Computed values

| crystal | case | method | remark | shortest O–Ga bond [angstrom] | length of the longest oxygen–gallium bond [angstrom] | O(surface)-Al(adsorbate) bond distance [angstrom] |
|---|---|---|---|---|---|---|
| pristine (010) facet of β-phase Ga2O3 | surface O atom (bonded to 2 Ga, and to Al of the adsorbate; 0.4 Å above the adsorbate-free surface's top heavy atom) beside reacted AlCl3 (split into AlCl2 (on Ga and O) and Cl (on Ga)), adsorbate coverage of 0.73 per nm² | r2SCAN+rVV10 | the surface is metastable, as it has a lower form; other products may be lower | 1.88 | 1.92 | 1.80 |